- diamond(100)-(2×1), with one H on each dimer atom, after replacing 1.0 H per nm² by F, 1.01 nm² cell: RPBE//r2SCAN+rVV10 (remark: r2SCAN+rVV10 missed its lab check on level shifts) change in vacuum level on surface modification, aligned to the potential in the slab interior 0.29 eV
- H-covered 4H-SiC(000-1) face (H:C = 1:1 in the top layer) after 3.1 H per nm² are replaced by Br, surface area of 0.98 nm² per cell: r2SCAN+rVV10 (remark: on the hexagonally stacked one of this polytype's two terraces; this method missed its lab check on level shifts) change in vacuum level on surface modification, aligned to the potential in the slab interior 1.18 eV